Computed values

TiTaO4 in Pmn21, (100)-plane biaxial strain: -2%
functional: GGA-PBE
net spin moment: 0.11 μ_B/atom